First-principles data

TiHf$_{2}$NbC$_{4}$(11$\bar{2}$0) (space group R3m), 6.4 Å slab / DFT-r2SCAN / E$_{vac}$ − E$_{F}$: 3.35 eV
IrRh(100) (space group Pmmn), 12.1 Å slab / r²SCAN+SOC / E$_{vac}$ − E$_{F}$: 4.71 eV
Hf$_{2}$CrRh(110) (space group P4/mmm), 4.5 Å slab / DFT-r2SCAN / E$_{vac}$ − E$_{F}$: 3.98 eV
FeCo$_{2}$(001) (space group C2/m), 15.8 Å slab / DFT-PBEsol / E$_{vac}$ − E$_{F}$: 4.38 eV